Simulation summary

Calculations on MoW2TaSi8 in P2/m, No. 10 with r2SCAN meta-GGA yield a density of states within about 0.4 eV of the Fermi level of 0.220 states/eV per atom.

Calculations on Sc2Ge2Te5 in P3m1, No. 156 with rev-vdW-DF2 yield a density of states within about 0.4 eV of the Fermi level of 0.208 states/eV per atom and an energy relative to the P-3m1 order with 29% unlike pairs of 11.10 meV/atom.

Calculations on Cd6S3Se2Te in P4/mmm with PBE+D3(BJ) (remark: doubtful) yield a density of states within about 0.4 eV of the Fermi level of 0.154 states/eV per atom.

With GGA-PBE, we obtain for TaHf in R-3m, No. 166 a density of states within about 0.4 eV of the Fermi level of 1.607 states/eV per atom and an energy relative to the Cmmm order of 8.385 meV/atom.

Calculations on Nb4Ta3N7 in I4/mmm, No. 139 ((001) in-plane biaxial strain of -2%) with GGA-PBE yield a density of states within about 0.4 eV of the Fermi level of 0.446 states/eV per atom, an energy relative to the unstrained cell of 19.27 meV/atom and a mean in-plane stress, positive in tension of -15.18 GPa.

With rev-vdW-DF2, we obtain for ZnSn2O3 in Cmme, No. 67 a density of states within about 0.4 eV of the Fermi level of 0.047 states/eV per atom.

Calculations on NbV3O8 in C2/m with DFT-LDA yield a density of states within about 0.4 eV of the Fermi level of 0.583 states/eV per atom, a spin polarisation near the Fermi level of 66.21 % and a largest spin moment on one atom of 0.981 μB.

Calculations on Mo2WZrSe2Te6 in Pm, No. 6 (P = 4 GPa) with rev-vdW-DF2 yield a density of states within about 0.4 eV of the Fermi level of 0.435 states/eV per atom.

With PBE+D3(BJ), we obtain for Nb4S3Se5 in Cm, No. 8 (remark: doubtful) a density of states within about 0.4 eV of the Fermi level of 0.666 states/eV per atom.

With GGA-PBEsol, we obtain for Sn2Cu3Ag3 in Pm, No. 6 (+0.8% strain applied along the [001] axis) a density of states within about 0.4 eV of the Fermi level of 0.262 states/eV per atom, an energy relative to the unstrained cell of 0.228 meV/atom and a uniaxial stress, positive in tension of 0.585 GPa.

With revPBE, we obtain for spinel Ni2ZnO4 (NSP calculation) (remark: doubtful) a density of states within about 0.4 eV of the Fermi level of 0.848 states/eV per atom.

With GGA-PBEsol, we obtain for V2Ti3Si3 in P63/mcm, No. 193 ((10-10) in-plane biaxial strain of -2%) a density of states within about 0.4 eV of the Fermi level of 0.649 states/eV per atom, an energy relative to the unstrained cell of 12.18 meV/atom and a mean in-plane stress, positive in tension of -7.223 GPa.